Calculated properties

According to r2SCAN with hybrid band edges, amorphous TaTbO4/4H-SiC (remark: a learned potential made the glass; 4f levels left out) has a hole barrier of 2.50 eV. According to r2SCAN with HSE06 band edges, HfPt on amorphous HfO2 (remark: a learned potential made the glass; doubtful) has a hole barrier of 4.28 eV. At the r2SCAN with hybrid band edges level, amorphous Al0.8La0.2O1.5/GaN (remark: a learned potential made the glass) shows a hole barrier of 1.23 eV. At the r2SCAN+rVV10 with HSE06 band edges level, an Au(100)/CsPbCl3(100) Schottky contact (remark: this method failed a lab check: a barrier's change between two metals on one substrate) shows a hole barrier of 0.346 eV. According to r2SCAN with HSE06 band edges, Ba on amorphous SiO2 (remark: a learned potential made the glass; doubtful) has a hole barrier of 6.42 eV. According to r2SCAN with hybrid band edges, amorphous LaTaO4 on GaN (remark: a learned potential made the glass) has a hole barrier of 0.960 eV. At the r2SCAN with HSE06 band edges level, Ba3Ti on an amorphous HfO2 substrate (remark: a learned potential made the glass; doubtful) shows a hole barrier of 4.61 eV. At the r2SCAN with HSE06 band edges level, Ag on an amorphous HfSiO4 substrate (remark: a learned potential made the glass; doubtful) shows a hole barrier of 4.61 eV. At the r2SCAN with HSE06 band edges level, Al3Hf on amorphous ZrO2 (remark: a learned potential made the glass; doubtful) shows a hole barrier of 4.22 eV. According to r2SCAN with HSE06 band edges, Ti on amorphous ZrO2 (remark: a learned potential made the glass; doubtful) has a hole barrier of 4.17 eV. At the r2SCAN with HSE06 band edges level, Ru on an amorphous HfSiO4 substrate (remark: a learned potential made the glass; doubtful) shows a hole barrier of 4.15 eV. At the r2SCAN with HSE06 band edges level, Ba on an amorphous HfSiO4 substrate (remark: a learned potential made the glass; doubtful) shows a hole barrier of 5.13 eV. At the r2SCAN with hybrid band edges level, amorphous Al0.8Nd0.2O0.91N0.39/GaN (remark: a learned potential made the glass; 4f levels left out) shows a hole barrier of -0.157 eV. At the r2SCAN with HSE06 band edges level, InTa on an amorphous HfO2 substrate (remark: a learned potential made the glass; doubtful) shows a hole barrier of 3.82 eV. At the r2SCAN with HSE06 band edges level, AlPt on an amorphous Al2O3 substrate (remark: a learned potential made the glass; doubtful) shows a hole barrier of 4.08 eV. At the r2SCAN with HSE06 band edges level, Au3Ba on an amorphous Al2O3 substrate (remark: a learned potential made the glass; doubtful) shows a hole barrier of 4.91 eV. According to r2SCAN with HSE06 band edges, Pt3Au on amorphous HfSiO4 (remark: a learned potential made the glass; doubtful) has a hole barrier of 3.35 eV. According to r2SCAN with HSE06 band edges, BaHf on an amorphous HfSiO4 substrate (remark: a learned potential made the glass; doubtful) has a hole barrier of 5.19 eV. At the r2SCAN with HSE06 band edges level, V on amorphous ZrO2 (remark: a learned potential made the glass; doubtful) shows a hole barrier of 4.03 eV. According to r2SCAN with HSE06 band edges, Au3Ba on an amorphous HfO2 substrate (remark: a learned potential made the glass; doubtful) has a hole barrier of 4.35 eV. At the r2SCAN with HSE06 band edges level, BaSn on an amorphous SiO2 substrate (remark: a learned potential made the glass; doubtful) shows a hole barrier of 6.38 eV. According to r2SCAN with HSE06 band edges, BaOs on an amorphous HfSiO4 substrate (remark: a learned potential made the glass; doubtful) has a hole barrier of 5.11 eV. At the r2SCAN with HSE06 band edges level, NbTi on amorphous ZrO2 (remark: a learned potential made the glass; doubtful) shows a hole barrier of 4.03 eV. According to r2SCAN with HSE06 band edges, LaNi on an amorphous HfSiO4 substrate (remark: a learned potential made the glass; doubtful) has a hole barrier of 5.07 eV.